{"formula": "an extra Sb atom in amorphous SiO2", "case": "charge 0, mean over cells", "xc": "r²SCAN", "remark": "a learned potential made the glass", "q_Bader(Sb) at the migration saddle [e]": 0.19, "net spin moment at the transition state of migration [Bohr magnetons]": 2, "nearest-neighbor distance of Sb at the transition state of migration [Å]": 2.59, "network deformation energy of the glass in the activated state of the diffusion hop [eV]": 1.01}
{"formula": "InN", "sg": "P63mc", "case": "Sb on N's site at the I1 stacking fault on (0001), charge 0", "xc": "r²SCAN", "antimony Bader net charge at the nearest site to the fault plane [e]": -0.74, "dNN(Sb), site closest to fault plane [Å]": 2.62, "antimony Bader net charge away from the fault (bulk-like site) [e]": -0.76, "shortest bond length of Sb in the bulk-like region away from the fault [Å]": 2.619, "defect relaxation volume away from the fault, in the bulk-like region [Å^3]": 26.0}
{"formula": "an extra Sb atom in amorphous Al2O3", "case": "charge -1, mean over cells' lowest sites", "xc": "r²SCAN", "remark": "a learned potential made the glass", "atoms-in-molecules (AIM) charge on Sb [e]": -0.65, "total magnetic moment [Bohr magnetons]": 0}
{"formula": "one antimony atom on an unsupported InSe monolayer with one selenium vacancy on the upper side", "case": "where it lands from above", "xc": "r²SCAN+rVV10", "atoms-in-molecules (AIM) charge on Sb [e]": -0.33, "local magnetic moment on the Sb atom from Hirshfeld partitioning [Bohr magnetons]": 0.50, "total magnetic moment [Bohr magnetons]": 1, "d_min(Sb–In) [Å]": 2.75}